First-principles data

wurtzite ZnO (space group P63mc), N on O's site next to N on O's site, charge -1, spin 1/2, about Cs symmetry, nucleus: Zn with 1 N at 1.94 Å and 3 O at 1.99 to 2.02 Å, 1.94 Å from the atom with the most spin, mean of 2 alike / HSE06 hybrid DFT (remark: the isotropic part lacks core polarization) / zinc-67 hyperfine interaction along the principal axis of weakest coupling -0.45 MHz / intermediate-magnitude principal value of the ⁶⁷Zn hyperfine tensor -2.45 MHz / ⁶⁷Zn principal hyperfine coupling constant (largest in magnitude) 7.08 MHz
InGaZnO4 (space group P2/m), Ga on Zn's site next to N on O's site, Ga and Zn ordered in rows, charge +1, spin 1/2, on the O site with 2 Ga and 2 Zn at a mean 2.03 Å, about Cs symmetry, nucleus: Zn with 4 O at 1.93 to 2.02 Å, 2.55 Å from the atom with the most spin / HSE06 hybrid DFT (remark: the isotropic part lacks core polarization) / zinc-67 hyperfine interaction along the principal axis of weakest coupling -12.3 MHz / intermediate-magnitude principal value of the ⁶⁷Zn hyperfine tensor -18.3 MHz / ⁶⁷Zn principal hyperfine coupling constant (largest in magnitude) -18.6 MHz